First-principles data

Formula; System; Functional; Mg–P nearest-neighbour bond length for charge +2 [Å]
cubic AlP; magnesium at an interstitial site (Mg_i); DFT (r2SCAN); 2.40